Computed values

At the r2SCAN meta-GGA level, a Ti₂GeO₆(010) slab (space group C2/c, No. 15) (12.3 Å slab) (remark: doubtful: it includes the strain energy of another functional's geometry) shows an E_surf of 1.55 J/m2.
According to r²SCAN+SOC, a Pd₈SbSe₂(100) slab (space group C2/m, No. 12) (13.9 Å slab) (remark: doubtful: it includes the strain energy of another functional's geometry) has an E_surf of 0.59 J/m2.
According to HISS, an Ir₈Rh(100) slab (space group I4/mmm, No. 139) (12.2 Å slab) (remark: doubtful: it includes the strain energy of another functional's geometry) has an E_surf of 3.60 J/m2.
According to r2SCAN meta-GGA, a Z-phase TaCrN(100) slab (6.0 Å slab) (remark: doubtful: it includes the strain energy of another functional's geometry) has an E_surf of 3.52 J/m2.
At the MS1 level, a Sc₂InN(001) slab (space group Cmcm, No. 63) (4.5 Å slab) (remark: doubtful: it includes the strain energy of another functional's geometry) shows an E_surf of 1.09 J/m2.
At the r2SCAN meta-GGA level, a Zr₂RuZn(110) slab (space group P4/mmm, No. 123) (9.2 Å slab) shows an E_surf of 1.78 J/m2.
According to GGA-PBEsol, a Zr₅In₃(110) slab (space group Fmmm, No. 69) (7.6 Å slab) has an E_surf of 1.49 J/m2.
According to PET-MAD-S 1.6 (machine-learned potential), a CaPdGe(010) slab (space group P2₁/c, No. 14) (8.6 Å slab) has an E_surf of 1.11 J/m2.
At the GGA-PBEsol level, a Co₂Pd₆Ni(010) slab (space group Fmmm, No. 69) (11.1 Å slab) shows an E_surf of 1.79 J/m2.
At the PET-OMat-S (machine-learned potential) level, a Rh₃Cu₄(110) slab (space group I4/mmm, No. 139) (5.7 Å slab) shows an E_surf of 1.95 J/m2.
At the HSE06 hybrid DFT level, the (110) facet of Sn (elemental tin) (space group Pa-3, No. 205) (4.2 Å slab) (remark: doubtful: it includes the strain energy of another functional's geometry) shows an E_surf of 0.41 J/m2. In the lab, Sn (I41/amd) shows a mean surface energy of 0.68 J/m² (solid at melting point).
According to HISS, an ordered Ge₂.₅Si₁.₅C(010) slab (space group Imm2, No. 44) (5.4 Å slab) (remark: doubtful: it includes the strain energy of another functional's geometry) has an E_surf of 1.20 J/m2.